According to r2SCAN, Li4 Sm3 Sn4 (Immm) (remark: 4f moments left out) has a magnetic moment of 0.00 μB per atom.
At the r2SCAN level, Eu1 I6 K2 Sn1 (C2) shows a magnetic moment of 0.70 μB per atom.
At the HSE06 level, TaNiAl (F-43m) shows a calculated band gap of 0.21 eV.
At the r²SCAN+rVV10 level, EuMgPBr (P63mc) (remark: the magnetic order is undecided) shows a largest atomic moment of 6.83 μB, a magnetisation of 0.75 T and a lead of parallel spins over the best other order of 0.0 meV per magnetic atom.
At the G0W0 from HSE06 level, Ag3 F7 Ni2 (Amm2) (start: HSE06) shows a band gap by G0W0 from HSE06 of 4.70 eV, a least direct gap within one spin by G0W0 from HSE06 of 4.76 eV, a splitting of the conduction edge between the spins by G0W0 from HSE06 of 0.00 eV and a splitting of the valence edge between the spins by G0W0 from HSE06 of 0.00 eV.
According to r2SCAN, KZnSb (P63/mmc) has a density of 4.02 g/cm³, an energy above competing phases of -107 meV/atom and a cohesive energy of 2.15 eV/atom.
According to r2SCAN, La4 O8 S2 (C2) has a volume of 17.1 Å³ per atom.
According to HSE06, RbAu2Br7 (P-1) has a calculated band gap of 1.46 eV.
At the r2SCAN level, Cu3 K8 O8 (C2/m) shows a magnetic moment of 0.00 μB per atom.
At the PBE level, B2 Ca1 O6 Si1 (P1) shows a formation energy of -2.65 eV per atom.
According to PBE, Au1 Cs2 Nb1 Se4 (Fddd) has a formation energy of -0.96 eV per atom.
According to r2SCAN, Cs1 Lu1 Te2 (R-3m) has an electronic permittivity by r2SCAN of 5.99.
According to r2SCAN, Dy1 I1 S1 (Pmmn) has a density of 4.96 g/cm³ and an energy above competing phases of -24 meV/atom. In experiments on Dy1 I1 S1 (hexagonal), the density is 5.23 g/cm³ (X-ray density).
At the HSE06 level, Hf1 Lu2 O6 Sr1 (P2<sub>1</sub>) shows a calculated least direct gap of 5.50 eV.
At the PBE level, Be2 Co3 Zr1 (P6/mmm) shows a density of 6.93 g/cm³, a cohesive energy of 5.11 eV/atom and a states at Fermi level of 1.03 per eV per atom.
At the r²SCAN+D4 level, F2 Hg5 O4 (P-1) (nonmagnetic calculation) shows a formation energy of -0.73 eV per atom.
According to BEEF-vdW, Pb1 Sc2 (P4/nmm) has a calculated band gap of 0.00 eV.
According to r²SCAN+rVV10, C6 F1 Rb1 (P3m1) has a calculated band gap of 0.13 eV.
According to r2SCAN, K1 N2 (I4/mmm) has a volume of 18.5 Å³ per atom.
According to PBE, As1 Hf1 (Fm-3m) has a formation energy of -0.90 eV per atom.
At the r²SCAN+U level, Co2 O5 Rb3 (Ama2) shows a calculated least direct gap of 1.84 eV.
According to r2SCAN, Bi2Cu4S5 (R-3m) has a volume of 20.0 Å³ per atom.
According to r2SCAN, B1 Hf3 N1 (Cmcm) has a density of 13.00 g/cm³, an energy above competing phases of 66 meV/atom, a cohesive energy of 7.15 eV/atom and a states at Fermi level of 0.51 per eV per atom.
At the PBE level, Dy1 Ga1 Pd2 (P6<sub>3</sub>/mmc) (remark: 4f moments left out) shows a magnetic moment of 0.00 μB per atom.
At the r²SCAN+rVV10 level, LiUF6 (R-3) shows a density of 5.62 g/cm³, an energy above competing phases of -65 meV/atom and a cohesive energy of 5.32 eV/atom.
According to PBE, Co3Zn (Pm-3m) has a largest atomic moment of 1.64 μB, a magnetisation of 1.20 T, a size of the spin polarisation at Fermi level of 89 % and a lead of parallel spins over the best other order of 88 meV per magnetic atom.
According to r2SCAN, Al3 Lu1 Ni2 (P6/mmm) has a magnetic moment of 0.00 μB per atom.
According to r2SCAN, Cr3 K1 N2 O2 (R-3m) has a calculated least direct gap of 1.71 eV.
According to PBE, Gd1 Lu3 S6 (P2<sub>1</sub>/m) has a formation energy of -2.04 eV per atom.
At the r2SCAN level, Ba1 F7 K1 Pt1 (P1) shows a formation energy of -2.69 eV per atom.
At the PBE level, Re3 V1 (Ama2) (nonmagnetic calculation) shows a formation energy of -0.11 eV per atom.
At the r²SCAN+rVV10 level, Cu2 O5 Se1 (C2/m) shows a density of 4.79 g/cm³, an energy above competing phases of 25 meV/atom and a cohesive energy of 3.88 eV/atom.